First-principles data

clean copper (110) surface, reaction Ru(tmm)(CO)3 → C7H5O3Ru* + H* (by C-H scission; Ru(tmm)(CO)3 = tricarbonyl(trimethylenemethane)ruthenium), A = 1.08 nm², P = 10 Pa | transition-state theory on optB88-vdW//r2SCAN+rVV10 (remark: r2SCAN+rVV10 missed its lab check on sticking probabilities; a higher saddle may lie on the way; assumes that the H is carried off; the adsorbed molecule has a nearly broken bond; with estimated vibrations) | common logarithm of the net per-site reaction rate in s⁻¹ at 150 °C, competition from other reactions ignored 0.7 | common logarithm of the net per-site reaction rate in s⁻¹ at 250 °C, competition from other reactions ignored 3.1 | common logarithm of the net per-site reaction rate in s⁻¹ at 350 °C, competition from other reactions ignored 4.1 | common logarithm of the net per-site reaction rate in s⁻¹ at 450 °C, competition from other reactions ignored 4.1
bare Pt(111), reaction C6H9* + H2 → hexyne + H* at a full inhibitor layer of 3-hexyne (bound by hexyne → C6H9* + ½ H2; 3.0 per nm²), 1.67 nm² cell, gas at 10 Pa | transition-state theory on rev-vdW-DF2//r2SCAN+rVV10 (remark: r2SCAN+rVV10 missed its lab check on layers' densities and losses; the loss may only thin the layer) | common logarithm of the net per-site reaction rate in s⁻¹ at 150 °C, competition from other reactions ignored -5.9 | common logarithm of the net per-site reaction rate in s⁻¹ at 250 °C, competition from other reactions ignored -3.3 | common logarithm of the net per-site reaction rate in s⁻¹ at 350 °C, competition from other reactions ignored -2.2 | common logarithm of the net per-site reaction rate in s⁻¹ at 450 °C, competition from other reactions ignored -1.4
methylated amorphous SiO2 with 2.8 × 10¹⁴ Si-CH3/cm² and 1.4 × 10¹⁴ OH/cm² (SiOCH model), reaction Si(NCO)4 → SiC4N4O4(CH3)* (in which the surface's Si-C bond parts, with what it took from the surface in brackets), A = 1.45 nm², P = 10 Pa | transition-state theory on ωB97M-V//r2SCAN+rVV10 (remark: r2SCAN+rVV10 missed its lab check on sticking probabilities; one patch of a glass that a learned potential made; the slab may have a lower form; with estimated vibrations) | common logarithm of the net per-site reaction rate in s⁻¹ at 150 °C, competition from other reactions ignored -26.2 | common logarithm of the net per-site reaction rate in s⁻¹ at 250 °C, competition from other reactions ignored -21.7 | common logarithm of the net per-site reaction rate in s⁻¹ at 350 °C, competition from other reactions ignored -18.7 | common logarithm of the net per-site reaction rate in s⁻¹ at 450 °C, competition from other reactions ignored -16.5
Ge(100)-(2×1) with H-Ge-Ge-H surface dimers (one H per dimer atom), reaction MoCl5 → MoCl4* + Cl*, A = 1.28 nm², P = 10 Pa | transition-state theory on rev-vdW-DF2//r2SCAN+rVV10 (remark: this method missed its lab check on sticking probabilities; a lower path may exist; an electron probably moves on adsorption; the product can fall back, so it assumes a further step that takes 1 s; with estimated vibrations) | common logarithm of the net per-site reaction rate in s⁻¹ at 150 °C, competition from other reactions ignored -3.3 | common logarithm of the net per-site reaction rate in s⁻¹ at 250 °C, competition from other reactions ignored -4.5 | common logarithm of the net per-site reaction rate in s⁻¹ at 350 °C, competition from other reactions ignored -5.8 | common logarithm of the net per-site reaction rate in s⁻¹ at 450 °C, competition from other reactions ignored -6.8